crystal; space group; system; functional; remark; result
monoclinic niobium vanadium oxide NbVO₅; Cm, No. 8; (001) in-plane biaxial strain of +1.6%; GW (G0W0@PBE); -; computed direct gap E_g,dir 3.293 eV
rhombohedral palladium chromium oxide PdCrO₂; R3̄m, No. 166; shear strain of +1.2% between the [0001] and [11̄00] directions; PBE; not the ground state; magnetic moment per atom 0.72 μB per atom
LaAgOS; I-4m2; -; SevenNet-l3i5 (machine-learned potential); -; heat of formation -1.53 eV per atom
orthorhombic rubidium vanadium manganese oxide RbVMnO₆; Imma, No. 74; (100) in-plane biaxial strain of +2.25%; SevenNet-0 (machine-learned potential); -; atomic volume 14.5 A^3/atom